Computed values

* chalcopyrite MgSiP2 in I-42d, Hf substituting for Mg, 1 in 10: r2SCAN substitutional energy 1.81 eV
* monoclinic Ba2 La1 Nb1 O6 in C2/m, No. 12, Lu_Ba, 1-in-6 replacement: HSE06 substitutional energy 1.22 eV
* cubic potassium tantalate, Re_Ta, 1-in-7 replacement: MS0 (remark: doubtful: it includes the strain energy of another functional's geometry) substitutional energy 6.04 eV
* akimotoite (MgSiO3) in R-3, Ta substituting for Mg, 1 in 8: optB88-vdW (remark: doubtful: it includes the strain energy of another functional's geometry) substitutional energy 6.69 eV
* cubic As1 Cu3 S4 in P4̄3m, No. 215, Bi_As, 1-in-4 replacement: HSE06 (remark: doubtful: it includes the strain energy of another functional's geometry) substitutional energy 0.31 eV
* FrMnCl3 in P63/mmc, Bi substituting for Mn, 1 in 6: rSCAN (remark: doubtful: it includes the strain energy of another functional's geometry) substitutional energy 3.47 eV
* Ba2RhAgN in P4/mmm, P substituting for N, 1 in 6: BEEF-vdW substitutional energy -0.31 eV
* Ir4Cu in I4/m, Au substituting for Cu, 1 in 8: vdW-DF3-opt1 (remark: doubtful: it includes the strain energy of another functional's geometry) substitutional energy 0.97 eV
* 9R-barium ruthenate in R3̄m, No. 166, Bi_Ba (site 2 of 2), 1-in-6 replacement: HSE06 (remark: doubtful: the cells may differ in a second way, such as a distortion that only some of them made, so their differences needn't come from the stated change) substitutional energy 4.03 eV
* trigonal Pt1 Sc1 Y1 in P31m, No. 157, Hf_Y, 1-in-9 replacement: OFR2 (remark: doubtful: it includes the strain energy of another functional's geometry) substitutional energy 0.59 eV
* tetragonal Ge2 Ir2 Sr1 in I4/mmm, No. 139, Ag_Ir, 1-in-10 replacement: r2SCAN substitutional energy 1.86 eV
* β-indium monoselenide, Au_Se, 1-in-16 replacement: vdW-DF2 (remark: doubtful) substitutional energy 1.38 eV
* monoclinic Ba1 Sn2 Zn1 in C2/c, No. 15, Cu_Zn, 1-in-8 replacement: PET-OMat-S (machine-learned potential) substitutional energy -0.02 eV
* orthorhombic Ga1 O1 Y3 in Cmcm, No. 63, Cd_Ga, 1-in-6 replacement: PET-OMAD-S (machine-learned potential) substitutional energy 0.87 eV
* HfTa2Nb3C6 in P3m1, Ge substituting for C (site 5 of 6), 1 in 24: HSE06 (remark: doubtful: it includes the strain energy of another functional's geometry) substitutional energy 3.73 eV
* δ′-dititanium nitride in I4₁/amd, No. 141, Si_Ti, 1-in-20 replacement: r2SCAN substitutional energy 3.21 eV
* hexagonal Ba1 Bi1 Li1 in P6₃/mmc, No. 194, Sb_Bi, 1-in-8 replacement: WC substitutional energy -0.30 eV
* hexagonal C1 Ga2 Ti6 in P6̄2m, No. 189, Zr_Ti (14-fold site), 1-in-18 replacement: PET-OMAD-S (machine-learned potential) substitutional energy 0.46 eV
* orthorhombic Ag1 S4 Y1 Zr1 in Imma, No. 74, I_S (next to 1 Ag, 2 Y and 1 Zr), 1-in-16 replacement: r²SCAN+D3(BJ)-ATM substitutional energy 0.88 eV
* rhombohedral B2 O6 Pb1 Zr1 in R3̄, No. 148, Ga_Pb, 1-in-7 replacement: TM (remark: doubtful: it includes the strain energy of another functional's geometry) substitutional energy 2.02 eV
* trigonal Mg1 Se4 Te2 Zn5 in P31m, No. 157, Sb_Se (site 1 of 2), 1-in-12 replacement: PBEsol substitutional energy 2.59 eV
* hexagonal Al5 Ba4 Ca1 Sn1 in P6̄m2, No. 187, Zn_Sn, 1-in-4 replacement: PBEsol substitutional energy 2.02 eV
* orthorhombic Cu1 Na1 S3 Zr1 in Cmcm, No. 63, Ag_Cu, 1-in-6 replacement: PET-OMat-S (machine-learned potential) substitutional energy 0.92 eV
* tetragonal Sr₃SiO₅ (tristrontium silicate) in P4/ncc, No. 130, Se_O (5-fold site), 1-in-20 replacement: SevenNet-0 (machine-learned potential) substitutional energy 2.89 eV
* hexagonal Ni1 P1 V1 in P6̄2m, No. 189, Se_P (3-fold site), 1-in-9 replacement: HSE06 substitutional energy 1.78 eV
* cubic Al2 N1 Sc6 in Fm3̄m, No. 225, Pb_Al, 1-in-8 replacement: OFR2 (remark: doubtful: it includes the strain energy of another functional's geometry) substitutional energy -0.22 eV
* AgAlO2 in Pna21, Ta substituting for Ag, 1 in 8: HSE06 (remark: doubtful: it includes the strain energy of another functional's geometry) substitutional energy 1.29 eV
* Ta₂AlC MAX phase in P6₃/mmc, No. 194, As_Al, 1-in-8 replacement: MS1 (remark: doubtful: it includes the strain energy of another functional's geometry) substitutional energy 0.91 eV
* cubic zirconium vanadate in Pa3̄, No. 205, H_O (next to 1 V), 1-in-28 replacement: r²SCAN+D3(BJ)-ATM (remark: doubtful: it includes the strain energy of another functional's geometry) substitutional energy 4.18 eV
* tetragonal Al1 In1 Mg1 Se4 in I4̄, No. 82, Si_Al, 1-in-8 replacement: r²SCAN+D3(BJ)-ATM substitutional energy 2.93 eV
* monoclinic Cu6 Ge1 Zn5 in P2/m, No. 10, Co_Cu (next to 4 Cu, 2 Ge and 6 Zn), 1-in-12 replacement: r²SCAN+rVV10 (remark: doubtful: the cells may differ in a second way, such as a distortion that only some of them made, so their differences needn't come from the stated change) substitutional energy 0.19 eV
* tetragonal Hf1 Ni2 Si2 in I4/mmm, No. 139, Al_Ni, 1-in-10 replacement: r2SCAN substitutional energy 1.01 eV